Simulation summary

[DFT-r2SCAN] RuSi (ruthenium monosilicide) [Pm-3m, #221], oxygen in an interstitial position, another low site, O next to 2 Si and 2 Ru, 1.60 Å from the nearest ideal Si site: vibrational energy ħω of O in the fixed host (lowest of three modes) = 55 meV, vibrational energy ħω of O in the fixed host (middle of three modes) = 68 meV, vibrational energy ħω of O in the fixed host (highest of three modes) = 78 meV
[DFT-r2SCAN] TiSi2 (titanium disilicide) [Fddd, #70], one O atom captured by the Ti monovacancy, O next to 2 Si: vibrational energy ħω of O in the fixed host (lowest of three modes) = 22 meV, vibrational energy ħω of O in the fixed host (middle of three modes) = 56 meV, vibrational energy ħω of O in the fixed host (highest of three modes) = 76 meV
[RPBE] Co (cobalt) [P63/mmc, #194], bound vacancy–oxygen pair, ferromagnetic, O next to 5 Co: vibrational energy ħω of O in the fixed host (lowest of three modes) = 30 meV, vibrational energy ħω of O in the fixed host (middle of three modes) = 57 meV, vibrational energy ħω of O in the fixed host (highest of three modes) = 58 meV
[DFT-r2SCAN] Al3Ni2 [P-3m1, #164], one O atom captured by the Ni monovacancy, O next to 4 Al: vibrational energy ħω of O in the fixed host (lowest of three modes) = 30 meV, vibrational energy ħω of O in the fixed host (middle of three modes) = 43 meV, vibrational energy ħω of O in the fixed host (highest of three modes) = 61 meV
[DFT-r2SCAN] AlTi2C [P63/mmc, #194], one O atom captured by the C monovacancy, O next to 6 Ti: vibrational energy ħω of O in the fixed host (lowest of three modes) = 51 meV, vibrational energy ħω of O in the fixed host (middle of three modes) = 60 meV, vibrational energy ħω of O in the fixed host (highest of three modes) = 60 meV
[DFT-r2SCAN] CoAl (cobalt aluminide) [Pm-3m, #221], one O atom captured by the Co monovacancy, O next to 1 Co and 4 Al (remark: run without spin, though r2SCAN would give the crystal moments): vibrational energy ħω of O in the fixed host (lowest of three modes) = 47 meV, vibrational energy ħω of O in the fixed host (middle of three modes) = 47 meV, vibrational energy ħω of O in the fixed host (highest of three modes) = 60 meV